Compound; Space group; Case; experimental value; Method; Remark; Result
(100)-oriented Hf2N2O surface; #12; 17.8 Å film; -; PBE0+D3(BJ); -; IP 5.7 eV
α-MgCl2; -; -; formation enthalpy = -641.32 kJ/mol (298.15 K); PBE+D3; -; ΔEf -2.0 eV per atom
(100)-oriented InGaAlAs3 surface; #44; 8.2 Å film; -; PBE+D3; doubtful: it includes the strain energy of another functional's geometry; specific surface energy 0.7 J/m²
(11-20)-oriented KO3Cl phase II surface; #160; 8.6 Å film; -; PBEsol; -; specific surface energy 0.1 J/m²